[transition-state theory on r2SCAN+rVV10] SiO₂ (amorphous) with 2.1 × 10¹⁴ OSiMe3/cm² and 2.1 × 10¹⁴ OH/cm², etch step (*O)3Si(OSi(CH3)3) + HF(g) + HF(g) → (*O)3SiF + HF(g) + Si(CH3)3(OH)(g) (HF replacing OSi(CH3)3, with a second HF as the proton's relay), Si site with initial Si-O bond lengths of 1.59, 1.61, 1.65 and 1.65 Å, cleavage of the 1.59 Å bond, 1.45 nm² surface cell (remark: this method missed its lab check on barriers; one patch of a glass that a learned potential made; one site of one small amorphous model; the products lie above the transition state): common logarithm of the rate coefficient in s⁻¹ for crossing the barrier from the adsorbed state at 25 °C = -0.1, common logarithm of the rate coefficient in s⁻¹ for crossing the barrier from the adsorbed state at 250 °C = 4.9, common logarithm of the rate coefficient in s⁻¹ for crossing the barrier from the adsorbed state at 600 °C = 7.5
[transition-state theory on r2SCAN+rVV10] otherwise clean silicon (001)-(2×1) surface, reaction AsH* → As* + H* (decomposition of an adsorbed fragment; the group's H moves to a surface Si atom that is two bonds from its site) bridging the two atoms of one dimer (Si and Si), surface cell area 2.36 nm² (remark: this method missed its lab check on barriers; a spin crossing wasn't calculated; the path was followed in a higher electronic state): log10(k/s⁻¹) at 400 °C = 8.3, log10(k/s⁻¹) at 600 °C = 9.3, log10(k/s⁻¹) at 800 °C = 10.0, log10(k/s⁻¹) at 1000 °C = 10.4
[transition-state theory on rev-vdW-DF2//r2SCAN+rVV10] clean Ge(001)-2x1, reaction H2Se(g) → SeH* + H* (dissociative adsorption) at the two atoms of one dimer (bare Ge and bare Ge), surface cell area 2.56 nm² (remark: r2SCAN+rVV10 missed its lab check on barriers): log10 of the rate coefficient in s⁻¹ for crossing the barrier out of the adsorbed state at 300 °C = 10.7, log10 of the rate coefficient in s⁻¹ for crossing the barrier out of the adsorbed state at 400 °C = 10.9, log10 of the rate coefficient in s⁻¹ for crossing the barrier out of the adsorbed state at 500 °C = 11.1
[transition-state theory on rev-vdW-DF2//r2SCAN+rVV10] β-Si₃N₄(0001) with NH₂ and NH coverages of 6.0 and 6.0 nm⁻², etch step (*N)2(*NH)SiF + HF(g) → (*N)2SiF2···*NH2 (HF adding across the Si-N back bond (to *NH); biaxially strained by +2%), 1.56 nm² supercell (remark: r2SCAN+rVV10 missed its lab check on barriers; a higher saddle may lie on the way): common logarithm of the rate coefficient in s⁻¹ for crossing the barrier from the adsorbed state at 25 °C = -10.1, common logarithm of the rate coefficient in s⁻¹ for crossing the barrier from the adsorbed state at 250 °C = -0.4, common logarithm of the rate coefficient in s⁻¹ for crossing the barrier from the adsorbed state at 600 °C = 4.7